Simulation summary

r2SCAN+rVV10 gives Au2CmBr5 in Fddd, no. 70 a ρ of 7.01 g/cc, an energy relative to competing phases of 39 meV per atom and a cohesive energy of the solid of 3.44 eV per atom. r²SCAN predicts that Hf7Si in Fmmm, no. 69 has a theoretical energy gap of 0.00 eV. r2SCAN+U gives Fe4W2O9 in Cc, no. 9 a theoretical energy gap of 1.41 eV. r²SCAN gives Ca(BrO3)2 in P-3 a bulk modulus K of 27 GPa. r²SCAN predicts that MgB2C6 in Cmce, no. 64 has a magnetization M of 0.00 μB per atom. r²SCAN gives the (112) surface of MgZr3O4N2 in P1 a surface energy γ of 1.56 J m⁻². derived from r2SCAN and from the RPA on formation and cohesion (on r2SCAN's orbitals) predicts that Cu2ScGaS4 in I-4, no. 82 has an abs(ΔEf(RPA) − ΔEf(DFT)) of 0.00 eV per atom. r2SCAN+U predicts that a (021)-oriented surface of Rb3Cu2O5 in Cmcm, no. 63 has a surface energy γ of 0.24 J m⁻². r²SCAN predicts that Mo2SiO5 in P-62m, no. 189 has a largest local moment of 0.76 μ_B, a μ0M of 0.00 T and an energy by which FM order is favored over the best competing order of -15 meV per magnetic atom. HSE06 gives AuHfTiO5 in P-1, no. 2 a theoretical direct gap Eg^dir of 1.44 eV and a ρ of 8.15 g/cc. r²SCAN predicts that the (310) surface of Sc6Mn3Ni6RuGa2 in C2/m has a surface energy γ of 1.83 J m⁻². r2SCAN+U predicts that Fe2RuO6 in P42/mnm, no. 136 has a ρ of 5.47 g/cc, an energy relative to competing phases of 33 meV per atom and a density of states at the Fermi level of 0.20 per eV per atom. r²SCAN predicts that Sc2ZrRu in P4/mmm, no. 123 has a largest local moment of 0.36 μ_B, a μ0M of 0.00 T, an unsigned degree of spin polarisation at EF of 0.00 % and an energy by which FM order is favored over the best competing order of -5.3 meV per magnetic atom. r2SCAN+rVV10 gives CoGa2Se3 in R-3m, no. 166 a V/N of 23.0 Å³/atom. r²SCAN predicts that Ca3TeSe2 in P-3m1, no. 164 has a magnetization M of 0.00 μB per atom. a learned potential, on a structure that the potential relaxed and DFT didn't predicts that Cs2SrTe2O7 in P3m1, no. 156 has a mean atomic volume of the structure optimised with a machine-learned potential and not with DFT of 23.25 Å³/atom, a ΔEf with both energy and relaxation from an ML potential instead of DFT of -1.807 eV per atom and a machine-learned force field energy above the hull of competing phases (MLFF-optimised geometry, not optimised by DFT) of 61 meV per atom. r²SCAN predicts that Zr3RuB4 in Pmmm, no. 47 has a V/N of 12.1 Å³/atom. r2SCAN+U predicts that BaCoInO4 in P21/m has a magnetization M of 0.00 μB per atom. SCAN predicts that Ag4Cu5O10 in P-1, no. 2 has a ρ of 6.61 g/cc and a density of states at the Fermi level of 0.35 per eV per atom. PBEsol gives V2Fe4BeSi in P4/mmm, no. 123 a shear modulus of 156 GPa and a Young's modulus E of 392 GPa. Experiment gives VO2 (P21/c) a band gap of 0.6 eV (298 K). r2SCAN+U predicts that VO2 (vanadium(IV) oxide) in Cmcm, no. 63 has a theoretical energy gap of 0.84 eV. r²SCAN predicts that CaYCuO3 in Pbcm, no. 57 has a ρ of 4.47 g/cc and a cohesive energy of the solid of 5.89 eV per atom. r2SCAN+U predicts that KLaFe12O20 in F23, no. 196 has an E_form of -1.74 eV per atom. r2SCAN+U predicts that NiV2O6 (nickel(II) metavanadate) in P-1, no. 2 has a spin-spiral stabilization energy relative to the most stable collinear configuration of 0.0 meV per magnetic atom, a deviation from collinearity of the nearest mutually rotated spins in the spin spiral of 0.00 ° and a spin-spiral twist rate q of 0 ° per nm. an optimally tuned hybrid (PBE-based) gives Tl2TiO5 in Pnma a SR exact-exchange weight from optimal tuning of 18.6 % and a spread Ω of the Wannier function used in the optimal tuning of 1.06 Å². r2SCAN+U gives Ti2TaO6 in P-421m a theoretical energy gap of 0.75 eV. r2SCAN+rVV10 predicts that NiP2Se7 in P-1 has a largest local moment of 0.81 μ_B, a μ0M of 0.00 T and an energy by which FM order is favored over the best competing order of -1 meV per magnetic atom. r2SCAN+rVV10 predicts that RhGa3P2 in P3m1, no. 156 has an E_form of -0.52 eV per atom. r²SCAN predicts that K5Ba3Nb4Mo4O24 in C2, no. 5 has an E_form of -2.67 eV per atom. G0W0 with the Bethe-Salpeter equation (from r2SCAN) predicts that BaPdO2 in Pnma, no. 62 has a theoretical G0W0+BSE optical gap of 2.01 eV, a G0W0-BSE energy of the first direct exciton of 2.03 eV and a first singlet exciton binding energy using G0W0 levels of 1.31 eV. r²SCAN gives Rh3Ir2O7 in P3, no. 143 (remark: the magnetic order is undecided) a largest local moment of 0.41 μ_B, a μ0M of 0.13 T, an unsigned degree of spin polarisation at EF of 65 % and an energy by which FM order is favored over the best competing order of 0.0 meV per magnetic atom. r²SCAN predicts that Sr2Cu3Co2N3 in P4mm, no. 99 has a V/N of 15.9 Å³/atom.